According to r²SCAN+rVV10, La4Te3S (R-3m) has a bulk modulus of 65 GPa. According to DFT-r2SCAN, YAu11In (C2/m) has a states at the Fermi level of 0.32 per eV per atom. According to r²SCAN+rVV10, Y6PdTe2 (P-62m) has an energy of formation of -0.91 eV per atom. According to DFT-r2SCAN, Ca2Rh5InB2 (P4/mbm) has a mean Bader basin volume (Ca) of 11.5 Å³, a mean Bader basin volume (Rh) of 18.1 Å³, a mean Bader basin volume (In) of 16.9 Å³ and a mean Bader basin volume (B) of 7.7 Å³. At the r²SCAN+rVV10 shifted to the HSE06 gap level, Sr4Bi2S (Cmce) shows a refractive index at long wavelengths of 2.95, an electronic permittivity of 8.71, a refractive index at 589 nm of 3.59, a birefringence at long wavelengths of 0.159, a birefringence at 589 nm of 0.483 and an onset of direct absorption at 1 per μm of 1.22 eV. At the r²SCAN+rVV10 level, C13H17Cl2N5O2Pt (P-1) shows an energy of formation of -0.20 eV per atom. According to DFT-HSE06, SnN2F4 (P-1) has a theoretical band gap of 6.02 eV. At the r²SCAN shifted to the HSE06 gap level, BaHf2O5 (C2/m) shows a refractive index at long wavelengths of 1.95, an electronic permittivity of 3.78, a refractive index at 589 nm of 1.98, a birefringence at long wavelengths of 0.014, a birefringence at 589 nm of 0.015 and a Abbe number of 45.